Mn2NiAuN (P4/mmm) was studied in r2SCAN + spin-orbit coupling, where its orbital moments (spins along c, Mn) equals 0.002 μB and its orbital moments (spins along [110], Mn) equals -0.005 μB.
The 197Au Mössbauer spectrum of PdAu2Bi2Sb2 (C2/m) was studied in r2SCAN+rVV10, where its quadrupole splitting (Au) equals 1.49 mm/s, its field gradient Vzz (Au) equals 13.9 ×10²¹ V/m² and its field gradient's asymmetry (Au) equals 0.26.
Within DFT-r2SCAN, Ni1 Rh4 (Immm) is found to have a Curie temperature of 231 K, a mean field temperature of 321 K, a Curie Weiss temperature of 313 K and a magnon bandwidth of 368 meV.
Within DFT-r2SCAN, Pt1 S1 Si1 (Pca21) (remark: signs depend on the cell's orientation) is found to have a second-harmonic coefficient (d32) of -0.43 pm/V.
Ga1 La1 Sr1 (Cmcm) was studied in DFT-r2SCAN, where its volume equals 37 Å³ per atom.
Within DFT-r2SCAN, Ra2AuInO4 (P4/mmm) is found to have a field gradient Vzz (Au) of -51.0 ×10²¹ V/m², a field gradient's asymmetry (Au) of 0.00, a quadrupole coupling size (Au) of 675 MHz and a highest NQR line (Au) of 338 MHz.
Cl on O's site in Ca2GeO4 (Pnma) (site 8d at 0.16 0.54 0.28, in the growth that favours it most) was studied in r2SCAN with HSE06 band edges, where its formation energy with Fermi level in mid gap equals 0.83 eV.
Within HSE06 + spin-orbit coupling, Sb2 Se3 (P21/m) is found to have a undoped Seebeck coefficient (600 K) of 76 μV/K and a undoped Seebeck coefficient (900 K) of 53 μV/K.
Within r2SCAN + spin-orbit coupling, BaSrMgAsP (Cmc21) is found to have a undoped Seebeck coefficient (b, 600 K) of -279 μV/K.
B3 La1 O10 Sr4 (Cm) (temp. 300 K) was studied in DFT-r2SCAN, where its frequency below which heat is carried (50%) equals 66 cm-1.
Within r2SCAN+rVV10, Co1 Cs1 S3 U1 (Cmcm) is found to have a net moment of 0.0 μB per atom.
Within r2SCAN+rVV10, Ca1 Cl6 Hg1 K2 (R3) is found to have a field gradient Vzz (Hg) of 3.14 ×10²¹ V/m² and a field gradient's asymmetry (Hg) of 0.00.
The 197Au Mössbauer spectrum of Au1 Ca1 F6 (P-1) was studied in DFT-r2SCAN, where its quadrupole splitting (Au) equals -1.83 mm/s, its field gradient Vzz (Au) equals -17.3 ×10²¹ V/m² and its field gradient's asymmetry (Au) equals 0.04.
Within DFT-HSE06, AgCu3Co4O12 (Im-3) is found to have a sizes of the largest moments within atomic spheres (Co) of 1.00 μB, a sizes of the largest moments within atomic spheres (Ag) of 0.36 μB and a sizes of the largest moments within atomic spheres (O) of 0.21 μB.
Within r2SCAN + spin-orbit coupling, B4 Fe5 Hf2 (Fmmm) is found to have a magnetic anisotropy energy of 0.19 meV per magnetic atom.
F3 O1 V1 (Pc) was studied in r2SCAN+rVV10, where its rms displacement at 298 K (F, a) equals 0.129 Å, its rms displacement at 298 K (F, b) equals 0.138 Å and its rms displacement at 298 K (F, c) equals 0.136 Å.
The 197Au Mössbauer spectrum of As1 Au1 La4 S2 (P2/m) was studied in r2SCAN+rVV10, where its quadrupole splitting (Au) equals -1.41 mm/s, its field gradient Vzz (Au) equals -13.1 ×10²¹ V/m² and its field gradient's asymmetry (Au) equals 0.33.
Within DFT-r2SCAN, the GaN–a-Al0.8Y0.2O1.5 interface (remark: a learned potential made the glass) is found to have an insulator density of 3.554 g/cm³ and an insulator's optical permittivity of 2.969.
Within r2SCAN + spin-orbit coupling, As1 Te1 (P-3m1) (remark: The undoped crystal's own electrons and holes change the coefficient by 10 μV/K or more up to 10¹⁹ per cm³ at 300 K, up to 10²⁰ at 600 K and up to 10²⁰ at 900 K, and the second set's often at heavier doping and lower temperature too. Those values, of which some even have their sign reversed, hang on the overlap, and on giving electrons and holes the same relaxation time. r2SCAN can close a real gap) is found to have a undoped conductivity over relaxation time (c, 300 K) of 2.4 ×10¹⁸ per Ω m s, a undoped conductivity over relaxation time (c, 600 K) of 5.4 ×10¹⁸ per Ω m s and a undoped conductivity over relaxation time (c, 900 K) of 8.6 ×10¹⁸ per Ω m s.
Within r2SCAN+rVV10, the orthorhombic perovskite-structured YAlO3 (010)–Rh (001) interface is found to have a spacing of 2.02 Å.
Within HSE06 + spin-orbit coupling, holes in Bi2MgF12 (P-1) (remark: The holes are so heavy that they may hop rather than move in bands, which the calculation assumes) is found to have a Seebeck coefficient at 600 K (doping 1e+18 per cm³) of 825 μV/K, a Seebeck coefficient at 600 K (doping 1e+19 per cm³) of 627 μV/K, a Seebeck coefficient at 600 K (doping 1e+20 per cm³) of 429 μV/K and a Seebeck coefficient at 600 K (doping 1e+21 per cm³) of 236 μV/K.
a-Fe-B (24 at.% B, balance Fe) was studied in DFT-r2SCAN (remark: a learned potential made the glass), where its Young's modulus equals 162.061 GPa.
Within r2SCAN+rVV10 with HSE06 band edges, cubic PbSe (110) on a wurtzite-derived Mg2PN3 (100) substrate (remark: this method missed its lab check) is found to have a conduction offset (film less substrate) of -4.07 eV.
TiAl/InGaAs2 (110) was studied in DFT-r2SCAN, where its interface energy equals 0.36 J/m².